Crystal  Space group  Method  Density of states within about 0.4 eV of the Fermi energy [states/eV per atom]  Enthalpy of mixing ΔH_mix from the P4mm end members Ca2InGaN2 and Ca2InGaP2 [meV per atom]
GaInCa2PN  Imm2  GGA-PBEsol  0.202  89.88